Computed values

According to r²SCAN, Cd4SSe2Te (space group No. 123) has a density of states within about 0.2 eV of the Fermi level of 0.096 states/eV per atom, a shear modulus (Hill average) of 31.18 GPa, a Young's modulus (Hill average) of 80.69 GPa, an elastic constant C11 of 105.3 GPa, an elastic constant C12 of 48.68 GPa and an elastic constant C13 of 42.73 GPa.

According to HSE06, Co4CN (space group No. 43) has a calculated band gap of 0.00 eV.

At the rev-vdW-DF2 level, HfZrCu2Ga2 (space group No. 187) (P-6m2 configuration, 75% heteroatomic pairs) shows a density of states within about 0.4 eV of the Fermi level of 0.525 states/eV per atom.

According to r²SCAN, cubic Laves phase ScNi2 (at p = 2.5 GPa) has a lowest optical phonon at the zone centre (negative if imaginary) of 121.4 cm⁻¹.

According to r²SCAN, HfTiPt9In (space group No. 139) has a density of states within about 0.4 eV of the Fermi level of 0.393 states/eV per atom.

According to LDA, NbMoW5 (space group Cm) (+3% biaxial strain in the (001) plane) has a calculated band gap of 0.00 eV.

At the AM05 level, Ta4Fe2NiPtSn4 (space group No. 82) shows a hole mass (harmonic mean over directions) of 1.139 m_e.

According to HSE06, Mg3Zn5S8 (space group No. 160) has a calculated smallest direct gap of 3.570 eV.

At the PBEsol level, UCu2P2O10 (space group No. 12) (remark: doubtful) shows a mean electron mass of 2.22 m_e.

At the HSE06 level, CdCoO2 (space group No. 129) (remark: not the ground state) shows a calculated band gap of 0.00 eV.

According to PET-OMat-S (machine-learned potential), Ta5Cr4Ni (space group No. 123) has a shear modulus (Hill average) of 61.48 GPa, a Young's modulus (Hill average) of 168.0 GPa, an elastic constant C11 of 327.5 GPa, an elastic constant C12 of 152.8 GPa, an elastic constant C13 of 152.1 GPa and an elastic constant C33 of 320.1 GPa.

According to SevenNet-l3i5 (machine-learned potential), bismuth nickelate (BiNiO3) (space group No. 221) (remark: without LO-TO splitting) has a top optical phonon of 622 cm-1.